Calculated properties

Compound	Space group	Method	Density of states within about 0.2 eV of the Fermi level [states/eV per atom]	Spin polarisation near the Fermi level [%]	Largest spin moment on one atom [μB]
InPr3C	Pm-3m	PBE+D4+U	0.580	4.84	1.942